First-principles data

## (110) orthorhombic dimolybdenum carbide surface, 3.7 Å film
PBEsol results
near-Fermi-level density of states (DOS, window half-width ≈ 0.2 eV): 1.034 states/eV per atom